Calculated properties

Ga2Si2O7 [C2/m], no spin
functional: DFT (r2SCAN)
calculated energy band gap: 4.56 eV

In<sub>3</sub>GaS<sub>4</sub> [Cm]
functional: DD-r2SCANH with spin-orbit coupling
calculated energy band gap: 2.38 eV

CsMgH<sub>3</sub> [R-3m]
functional: DFT (r2SCAN)
average volume per atom: 16.6 Å³/atom

Rb2SrMgP2 [Ibam]
functional: r2SCAN+rVV10
average volume per atom: 31.3 Å³/atom

FeRhIr [Amm2]
functional: DFT (r2SCAN)
ΔE<sub>f</sub>: -0.10 eV per atom

KCuZnP<sub>4</sub> [Fdd2]
functional: DFT (PBE)
ΔE<sub>f</sub>: -0.28 eV per atom

Li2PdO2 [Immm]
functional: hybrid DFT (HSE06)
calculated energy band gap: 3.20 eV

rubidium tetrafluoroferrate(III) [C2/c]
functional: r2SCAN+U
largest local moment: 4.03 Bohr magnetons
magnetization: 0.00 T
ferromagnetic stabilization energy relative to the lowest competing magnetic order: -85 meV per magnetic atom

Gd(OH)<sub>2</sub>Cl·H<sub>2</sub>O [C2/m]
functional: r2SCAN+rVV10
average volume per atom: 11.1 Å³/atom

SrLa<sub>2</sub>Al<sub>2</sub>O<sub>7</sub> [I4mm]
functional: DFT (r2SCAN)
mass per unit volume: 6.17 g/cc
E<sub>coh</sub>: 6.57 eV per atom

Ta3W2Co3B [P63/mcm]
functional: DFT (PBE)
mass per unit volume: 14.70 g/cc
decomposition energy ΔE<sub>d</sub> (compound minus competing phases): 100 meV per atom
E<sub>coh</sub>: 7.18 eV per atom
DOS at E<sub>F</sub>: 1.01 per eV per atom

lithium aluminum sulfate [Cm]
functional: DFT (r2SCAN)
mass per unit volume: 2.63 g/cc
E<sub>coh</sub>: 4.82 eV per atom

As<sub>2</sub>TeSe<sub>2</sub> [Cm]
functional: r2SCAN+rVV10
ΔE<sub>f</sub>: -0.04 eV per atom

MnIr<sub>2</sub> [P4/mmm]
functional: DFT (r2SCAN)
ΔE<sub>f</sub>: -0.30 eV per atom

Sr<sub>4</sub>SiIBr<sub>3</sub> [C2/m]
functional: DFT (r2SCAN)
average volume per atom: 37.6 Å³/atom

LiFeIn<sub>2</sub>O<sub>5</sub> [P3m1]
functional: r2SCAN+U
calculated direct gap E<sub>g</sub>^dir: 2.18 eV